First-principles data

r2SCAN gives Cu3Au-type Pd₃Sn (+1.5% biaxial strain in (111), no Poisson relaxation) (remark: without LO-TO splitting) a maximum zone-center phonon frequency (no LO-TO splitting) of 185 cm-1.